Calculated properties

* Al2AsSb (Cm): DFT (PBE) average volume per atom 26.7 Å3/atom